Computed values

[DFT-PBE] layered perovskite Sr2RuO4 (space group I4/mmm), +0.8% biaxial strain in the (001) plane: density of states within about 0.2 eV of the Fermi energy = 0.506 states/eV per atom, spin polarisation of the electronic states near the Fermi level = 13.81 %, highest spin magnetic moment among all atomic sites = 0.339 Bohr magnetons, total energy per atom referenced to zero strain = 1.542 meV/atom, average in-plane stress (σxx + σyy)/2 (tensile > 0) = 2.062 GPa